- orthorhombic ordered Al0.75Ga0.25B2 (space group Fmmm): OFR2 (remark: doubtful: it includes the strain energy of another functional's geometry) mixing enthalpy with respect to P6/mmm AlB2 and P6/mmm GaB2 13.76 meV/atom
- orthorhombic ordered Zr0.25Ti0.75FeH (space group Fmm2): DFT (r2SCAN) (remark: doubtful: the cells may be in different spin or electronic states, so their differences needn't come from the stated change) V/N 9.7 Å³ per atom
- orthorhombic AgPd2Y5 (space group Fmmm), neutral vacancy on the palladium sublattice (V_Pd), 32-atom cell: DFT (r2SCAN) DOS within ~0.4 eV of E_F 1.060 states/eV per atom
- monoclinic ordered CuSbSe0.75S0.25Te (space group Pm): rev-vdW-DF2 mixing enthalpy with respect to R-3m CuSbSeTe and R-3m CuSbSTe 0.297 meV/atom
- monoclinic ordered ScSbSe1.5S1.5 (space group Pm): r2SCAN+rVV10 V/N 24.9 Å³ per atom
- tetragonal Ni8CoFeMn10 (space group I4/m): DFT (PBEsol) formation energy 0.06 eV atom⁻¹
- PbSnSSe (space group Cm), (010) surface, 6.3 Å film: vdW-DF2 ionization potential (IP) 4.82 eV
- IrWO4 (space group I41md): vdW-DF-C09 (remark: doubtful: it includes the strain energy of another functional's geometry) mixing enthalpy with respect to P42/mnm IrO2 and P42/mnm WO2 25.20 meV/atom